1. SrYAuSe3 [P21/m, No. 11], (010) face, 4.1 Å film: HSE06 electron affinity 3.35 eV
2. Mg2ZrO4 [C2/m, No. 12], (010) face, 6.6 Å film: HISS+SOC electron affinity 1.57 eV
3. Cs2NiH4 [I4/mmm], (100) surface, 9.1 Å film: HSE06 electron affinity 1.54 eV
4. BaAl2S4 [P4/nbm], (100) surface, 11.5 Å film: HISS+SOC electron affinity 2.35 eV